We ran DD-PBE0 on interstitial O in amorphous InGaZnO4 (at a site where it rests at charge 0 as a peroxide ion, with O bonded to Ga at 1.99 Å, Zn at 2.06 Å, In at 2.30 Å, and O bonded to Zn at 1.99 Å, Zn at 2.20 Å) (remark: a learned potential made the glass; not checked against measurements, and a related check on crystals missed; a single hole may be bound too weakly; one site in one model) and found that its E$_{CBM}$ - E(0/−) is 1.38 eV, its E$_{CBM}$ - E(−/2−) is 2.06 eV, its E(0/−) - E$_{VBM}$ is 1.95 eV and its E(−/2−) - E$_{VBM}$ is 1.27 eV.